Calculated properties

amorphous Al2O3 with 7.2 OH per nm², carrying the product of O-H* + Mo(NtBu)2(NMe2)2 → O-Mo(NtBu)2(NMe2)* + HNMe2, reaction Mo(NtBu)2(NMe2)* + H2 → MoH(NtBu)2* + HNMe2, 2.22 nm² cell, gas at 10 Pa by transition-state theory on r2SCAN+rVV10 (remark: not checked against measurements; one patch of a glass that a learned potential made; the precursor's own reaction is doubtful; the slab has a lower form) → log10 of the net rate per site in s⁻¹ at 150 °C, ignoring competing reactions -12.7, log10 of the net rate per site in s⁻¹ at 250 °C, ignoring competing reactions -9.8, log10 of the net rate per site in s⁻¹ at 350 °C, ignoring competing reactions -7.8, log10 of the net rate per site in s⁻¹ at 450 °C, ignoring competing reactions -6.4
amorphous InGaZnO₄ with a low mass density of 5.24 g cm⁻³, O atom (bonded to 2 In and 1 Ga at 1.89 to 2.22 Å), defect-free, quenched sample 1 by LAK on r2SCAN geometries (remark: such values missed their lab check; a learned potential made the glass) → C_Q(¹⁷O) 5.01 MHz
amorphous In–Si mixed oxide, In:Si = 5:1 in at.% by r2SCAN meta-GGA (remark: a learned potential made the glass; not checked against measurements) → mean indium–oxygen bond length 2.187 Å, mean silicon–oxygen bond length 1.632 Å, average coordination number of In 5.58, average coordination number of Si 4.00, average coordination number of O 3.36
Si, interstitial Fe paired with interstitial H (Feᵢ–Hᵢ), charge +2, spin 3/2, about Cs symmetry, nucleus: Si with 4 Si at 2.34 to 2.36 Å, 4.79 Å from the atom with the most spin, mean of 2 alike by PBEsol on HSE06 geometries → spin density integrated over the atom's Voronoi cell 0.015 electrons